DFT results

| compound | space group | case | method | remark | result |
|---|---|---|---|---|---|
| TaB2 | P6/mmm | Al migration by the vacancy mechanism, on Ta's site, paired with a vacancy of Ta | PBEsol on r²SCAN geometries | not checked against measurements; activation energies built on it missed their lab check | migration barrier within the (001) plane 5.47 eV; upper limit on the migration energy for diffusion in all three dimensions 8.28 eV; highest transition-state energy among the impurity hops, referenced to the ground-state impurity–vacancy complex 1.40 eV |
| diamond cubic Si | Fd-3m | Zn migration by the interstitial mechanism, path: the lowest for long-range travel, charge +2 | r²SCAN | - | migration energy barrier 0.35 eV |
| MoP | P-6m2 | Ru migration by the vacancy mechanism, on Mo's site, paired with a vacancy of Mo | r²SCAN | not checked against measurements; a structure wasn't relaxed in its final electronic state; a saddle isn't fully relaxed; activation energies built on it missed their lab check | migration barrier within the (001) plane 3.90 eV; upper limit on the migration energy for diffusion in all three dimensions 5.45 eV; highest transition-state energy among the impurity hops, referenced to the ground-state impurity–vacancy complex 2.70 eV |
| OsAl | Pm-3m | substitutional Os on the Al sublattice paired with a single Al vacancy | GGA-PBEsol | the same calculation in r2SCAN missed its lab check on diffusion in compounds; its lowest form is Os vacancy plus 2 × Os on Al's site; a lower path may exist | migration energy barrier 3.21 eV; diffusion activation energy Q, E_f + Em, stoichiometric composition at 300 °C 5.42 eV; Esp − E_unrec, saddle point minus unreconstructed defect 1.33 eV |
| germanium | - | interstitial chlorine (Cl_i) diffusion, path: the lowest for long-range travel, charge +1 | r²SCAN | - | migration energy barrier 1.68 eV |
| diffusion of the Sc vacancy along the coincidence interface of Al3Sc(111) with two sheets of graphene | - | matched at 3:16 surface cells, rotated by 30°, graphene strained by 1.8% and 1.8% | rev-vdW-DF2 | the same calculation in r2SCAN missed its lab check; an idealized interface | migration activation energy Ea,m parallel to [10-1] 1.65 eV; migration activation energy Ea,m parallel to [-12-1] 1.65 eV; migration barrier along the easiest direction, referenced to bulk -1.74 eV; migration barrier in the easiest direction minus the bulk's, plus the segregation energy -1.72 eV |
| zirconium(III) nitride | Fm-3m | aluminum diffusion by exchange with a vacancy, on Zr's site, paired with a vacancy of Zr | HSE06 on r²SCAN geometries | not checked against measurements; a hybrid on so coarse a k-mesh is unreliable in a metal; activation energies built on it missed their lab check | 3D migration barrier 4.04 eV |
| diffusion of the Ir self-interstitial along the Σ5 (310)[001] symmetric tilt grain boundary in CsCl-type IrAl | - | - | GGA-PBEsol | not checked against measurements; a path might leave an antisite behind; may depend on the cell's width | migration activation energy Ea,m parallel to [1-30] 4.52 eV; migration barrier along the easiest direction, referenced to bulk 1.61 eV; migration barrier in the easiest direction minus the bulk's, plus the segregation energy -5.88 eV |
| dititanium nitride | P42/mnm | tantalum diffusion by exchange with a vacancy, on Ti's site, paired with a vacancy of Ti | r²SCAN | not checked against measurements; activation energies built on it missed their lab check | 3D migration barrier 3.19 eV; highest transition-state energy among the impurity hops, referenced to the ground-state impurity–vacancy complex 3.19 eV |
| Al adatom on CuAl(100) (C2/m, Al/Cu termination) | - | ideal cut, lowest-energy termination, cell with β = 125° | r²SCAN | this method missed its lab check on pure metals' adatoms; a lower path may exist; this ideal face wouldn't be stable in equilibrium | activation energy for migration across [0-10] 1.04 eV; sum of formation and migration energies for diffusion across [0-10], stoichiometric composition at 300 °C 1.44 eV |
| Os | P63/mmc | Ru migration by the vacancy mechanism, on Os's site, paired with a vacancy of Os | optB86b-vdW on r²SCAN geometries | not checked against measurements | migration barrier within the (001) plane 3.09 eV; upper limit on the migration energy for diffusion in all three dimensions 3.23 eV; highest transition-state energy among the impurity hops, referenced to the ground-state impurity–vacancy complex 2.83 eV; Eb(solute–vacancy), with Eb > 0 for attraction 0.04 eV |
| beta-trisilicon tetranitride | P63/m | interstitial silver (Ag_i) diffusion, path: the lowest for long-range travel along one line, charge 0 | GGA-PBEsol | not checked against measurements | migration energy barrier 0.08 eV; ΔVm (> 0 if the migration barrier rises under compression) 0.0 Å³ |
| 3C-carborundum | - | interstitial boron (B_i) diffusion, path: the lowest for long-range travel, charge +3 | GGA-PBEsol | not checked against measurements | migration energy barrier 2.83 eV; ΔVm (> 0 if the migration barrier rises under compression) 4.3 Å³; lowest slope of migration energy vs. tensile biaxial strain in the (001) plane among hop orientations -95 meV/%; biaxial strain sensitivity of the activation energy for migration, (001) plane, tension positive, signed maximum over orientations -63 meV/%; lowest (signed) strain coefficient of the migration energy among orientations, under uniaxial tension along [110] -140 meV/%; max. dE_m/dε over orientations (uniaxial stress ∥ [110], tensile ε > 0) 40 meV/% |
| scandium trialuminide | Pm-3m | iron diffusion by exchange with a vacancy, on Al's site, paired with a vacancy of Al | r²SCAN | not checked against measurements; activation energies built on it missed their lab check | 3D migration barrier 1.44 eV; highest transition-state energy among the impurity hops, referenced to the ground-state impurity–vacancy complex 1.44 eV |
| nickel monosilicide | Pnma | titanium diffusion by exchange with a vacancy, on Ni's site, paired with a vacancy of Ni, axes b < a < c | RPBE on r²SCAN geometries | not checked against measurements; an upper bound; activation energies built on it missed their lab check | energy barrier for migration parallel to [010] 1.92 eV; upper limit on the migration energy for diffusion in all three dimensions 2.39 eV; highest transition-state energy among the impurity hops, referenced to the ground-state impurity–vacancy complex 0.85 eV |
| Nb2N | P-31m | Cu migration by the vacancy mechanism, on Nb's site, paired with a vacancy of Nb | HSE06 on r²SCAN geometries | not checked against measurements; a hybrid on so coarse a k-mesh is unreliable in a metal; activation energies built on it missed their lab check | migration barrier within the (001) plane 2.93 eV; highest transition-state energy among the impurity hops, referenced to the ground-state impurity–vacancy complex 2.93 eV |
| diamond (carbon) | - | interstitial zinc (Zn_i) diffusion, path: the lowest for long-range travel, charge +2 | GGA-PBEsol | - | migration energy barrier 0.62 eV |
| columbium | - | interstitial oxygen (O_i) diffusion, path: the lowest for long-range travel | r²SCAN | an unconfirmed saddle | migration energy barrier 1.11 eV |
| molybdenum hemicarbide | Pbcn | interstitial nickel (Ni_i) diffusion, axes a < c < b | optB86b-vdW on r²SCAN geometries | not checked against measurements | migration barrier within the (010) plane 1.57 eV; 3D migration barrier 1.64 eV; solution energy at the highest saddle point, relative to bulk Ni 4.58 eV |
| ZrAl | Cmcm | substitutional Zr on the Al sublattice paired with a single Al vacancy | RPBE | the same calculation in r2SCAN missed its lab check on diffusion in compounds | migration energy along a 1.62 eV; Ea for diffusion ∥ a, including the formation energy, stoichiometric material at 300 °C 4.48 eV; migration energy Em (∥ c) 0.84 eV; defect formation energy plus migration barrier along the c axis, stoichiometric crystal at 300 °C 3.70 eV |
| silicon adatom on a (101)-oriented, Si/Zr-terminated surface of CuAl2-structure Zr2Si | - | ideal cut, lowest-energy termination | GGA-PBEsol | the same calculation in r2SCAN missed its lab check on pure metals' adatoms; this ideal face wouldn't be stable in equilibrium; the path runs obliquely to this direction | barrier height for migration along the [-1-11] direction 2.54 eV; activation energy for migration across [-1-11] 2.54 eV |
| hafnium(III) nitride | Fm-3m | aluminum diffusion by exchange with a vacancy, on N's site, paired with a vacancy of N | r²SCAN | not checked against measurements; activation energies built on it missed their lab check | 3D migration barrier 2.72 eV; highest transition-state energy among the impurity hops, referenced to the ground-state impurity–vacancy complex 2.72 eV |
| Cu vacancy on Al/Cu-terminated D513 Cu2Al3(11-20) | - | ideal cut | RPBE | the same calculation in r2SCAN missed its lab check on pure metals' adatoms; this ideal face wouldn't be stable in equilibrium | barrier height for migration along the [001] direction 0.94 eV; Q∥ (E_f + Em) for diffusion parallel to [001], stoichiometric crystal at 300 °C 1.38 eV; activation energy for migration across [001] 0.97 eV; sum of formation and migration energies for diffusion across [001], stoichiometric composition at 300 °C 1.40 eV |
| tungsten mononitride | Pm-3m | interstitial ruthenium (Ru_i) diffusion | PBEsol on r²SCAN geometries | not checked against measurements; a lower path may be missing | 3D migration barrier 5.07 eV; solution energy at the highest saddle point, relative to bulk Ru 6.72 eV |